formula; system; functional; remark; result
C2H2* → CHC* + H* on Rh(111) precovered with 4.0 CH3C/nm²; 1.01 nm² cell; harmonic transition-state theory on optB88-vdW//rev-vdW-DF2; "the same calculation in rev-vdW-DF2 missed its lab check on clean surfaces' barriers; any barrier to entering the layer is left out"; log10 of the reactive sticking probability at 300 °C, assuming no blocking by the layer 0.0
SiH3N(CH3)2(a) → SiH2N(CH3)2(a) + H(a) on Si-terminated t-MoSi2(112) predosed to a coverage of 12.1 O atoms/nm²; 1.24 nm² cell; harmonic transition-state theory on r²SCAN+rVV10//rev-vdW-DF2; "the same calculation in rev-vdW-DF2 missed its lab check on clean surfaces' barriers; the layer has a lower arrangement that the search missed; the surface itself rearranges; may include a further rebuilding of the surface; any barrier to entering the layer is left out; may be too fast, as any rise to the separated fragments isn't counted"; log10 of the reactive sticking probability at 300 °C, assuming no blocking by the layer -5.3
the reaction MoO2I2* → MoO2I* + I* on Mo(110) precovered with 8.9 C per nm²; 1.12 nm² cell; harmonic transition-state theory on rev-vdW-DF2; "this method missed its lab check on clean surfaces' barriers; the layer has a lower arrangement that the search missed; the surface itself rearranges; the layer rearranges into a higher form than its reference, and a lower one may exist; may include a further rebuilding of the surface"; log10 of the reactive sticking probability at 300 °C, assuming no blocking by the layer 0.0
reaction Al(C2H5)3* → Al(C2H5)2* + C2H5* on Al/Ni-terminated NiAl(110) precovered with 4.3 CO per nm²; 0.94 nm² cell; harmonic transition-state theory on optB88-vdW//rev-vdW-DF2; "the same calculation in rev-vdW-DF2 missed its lab check on clean surfaces' barriers; may be too fast, as any rise to the separated fragments isn't counted"; log10 of the reactive sticking probability at 300 °C, assuming no blocking by the layer 0.0
reaction Cu(hfac)2* → Cu(hfac)* + hfac* on Al-terminated θ-CuAl2(001) precovered with 0.5 hfac per nm²; 1.83 nm² cell, hfac: hexafluoroacetylacetonate; harmonic transition-state theory on rev-vdW-DF2; "this method missed its lab check on clean surfaces' barriers; the surface itself rearranges; no saddle was found on the path; may be too fast, as any rise to the separated fragments isn't counted"; log10 of the reactive sticking probability at 300 °C, assuming no blocking by the layer 0.0
the reaction HCOOH* → CHOH* + O* on Ru(0001) precovered with 1.3 PhEt per nm²; 1.59 nm² cell, PhEt: ethylbenzene; harmonic transition-state theory on r²SCAN+rVV10//rev-vdW-DF2; "the same calculation in rev-vdW-DF2 missed its lab check on clean surfaces' barriers; any barrier to entering the layer is left out"; log10 of the reactive sticking probability at 300 °C, assuming no blocking by the layer -0.6
dissociation of adsorbed SiF2 into adsorbed SiF and F on the Si-terminated (111) surface of C54-phase TiSi2 with 17.6 preadsorbed Si atoms per nm²; 1.36 nm² cell; harmonic transition-state theory on rev-vdW-DF2; "this method missed its lab check on clean surfaces' barriers; the layer has a lower arrangement that the search missed; the barrier may be far too high, as the path may not begin at the reactant's lowest pose; the surface itself rearranges; the layer rearranges into a lower form than its reference; the search may have missed a lower arrangement of the layer"; log10 γ at 300 °C, γ = reaction probability per gas-surface collision 0.0
*CH3CH2OH → *CH3CHOH + *H on Ir(111) predosed with fluorine to 11.6 atoms nm⁻²; 1.03 nm² cell; harmonic transition-state theory on r²SCAN+rVV10//rev-vdW-DF2; "the same calculation in rev-vdW-DF2 missed its lab check on clean surfaces' barriers; any barrier to entering the layer is left out"; log10 of the reactive sticking probability at 300 °C, assuming no blocking by the layer 0.0
reaction RuO4* → RuO3* + O* on Al-terminated RuAl(100) precovered with 2.8 CH3 per nm²; 1.07 nm² cell; harmonic transition-state theory on rev-vdW-DF2; "this method missed its lab check on clean surfaces' barriers; the barrier may be too high, as the path starts above the reactants' lowest state; may be too fast, as any rise to the separated fragments isn't counted"; log10 of the reactive sticking probability at 300 °C, assuming no blocking by the layer 0.0
dissociation of adsorbed AlH2F into adsorbed AlH2 and F on the Al/Ir-terminated IrAl(110) surface; -; harmonic transition-state theory on RPBE//rev-vdW-DF2; the saddle has no imaginary mode on a rigid slab; log10 γ at 300 °C, γ = reaction probability per gas-surface collision 0.0
reaction SiH3OC(CH3)(CHC(CH3)(O))* → SiH2OC(CH3)(CHC(CH3)(O))* + H* on Sc/Si-terminated ScSi(010) (axes c < a < b); -; harmonic transition-state theory on optB88-vdW//rev-vdW-DF2; "the same calculation in rev-vdW-DF2 missed its lab check on barriers; it probably has a faster way to split"; log10 γ at 300 °C, γ = reaction probability per gas-surface collision 0.0